Within r2SCAN+rVV10, Er2MgSe4 [Fd-3m] is found to have a NN Mg–Se separation of 2.58 Å and a NN Er–Se separation of 2.82 Å.
CoF5Sr [C2/c, #15] was studied in r2SCAN+U, where its NN Co–F separation equals 1.82 Å and its NN Sr–F separation equals 2.42 Å.
Within r²SCAN, Sr3Te4O11 [P-1] is found to have a NN Te–O separation of 1.85 Å and a NN Sr–O separation of 2.44 Å.
Within r²SCAN, La3O8PbV [Cmcm, #63] is found to have a NN V–O separation of 1.69 Å, a NN Pb–O separation of 2.21 Å and a NN La–O separation of 2.36 Å.
Within r²SCAN, chromium dinitride (CrN2) [P-6m2, #187] is found to have a dNN(N–N) of 1.35 Å and a NN Cr–N separation of 1.95 Å.
Within r2SCAN+U, ordered Sr0.25Ca0.75VO3 [Pm, #6] is found to have a NN V–O separation of 1.83 Å, a NN Ca–O separation of 2.34 Å and a NN Sr–O separation of 2.48 Å.
BaCo2F6 [P-31m, #162] was studied in r2SCAN+U, where its NN Co–F separation equals 2.05 Å and its NN Ba–F separation equals 2.60 Å.
trimolybdenum phosphide (Mo3P) [I-42m, #121] was studied in r²SCAN, where its NN Mo–P separation equals 2.44 Å.
Within r2SCAN+rVV10, Br5InSn2 [I4/mcm, #140] is found to have a NN Sn–Br separation of 2.77 Å and a NN In–Br separation of 3.48 Å.
molybdenum(III) chloride (MoCl3) [P-31c, #163] was studied in r2SCAN+U+rVV10, where its NN Mo–Cl separation equals 2.47 Å.
Within r²SCAN, Ba4PdO6 [R-3c] is found to have a NN Pd–O separation of 2.08 Å and a NN Ba–O separation of 2.61 Å.
Within r²SCAN, V5CAs3 [P63/mcm] is found to have a NN V–C separation of 2.06 Å and a NN V–As separation of 2.49 Å.
Within r2SCAN+rVV10, Cs2S4Zn3 [Ibam, #72] is found to have a NN Zn–S separation of 2.32 Å and a NN Cs–S separation of 3.52 Å.
Within r2SCAN+rVV10, Bi5LaO9 [Cm, #8] is found to have a NN Bi–O separation of 2.08 Å and a NN La–O separation of 2.42 Å.
PrCoSi [P4/nmm] was studied in r2SCAN+rVV10, where its NN Co–Si separation equals 2.33 Å and its NN Pr–Co separation equals 2.99 Å.
ordered HgSn0.5Ge0.5As2 [I-4, #82] was studied in r2SCAN+rVV10, where its NN Ge–As separation equals 2.45 Å, its NN Sn–As separation equals 2.62 Å and its NN Hg–As separation equals 2.63 Å.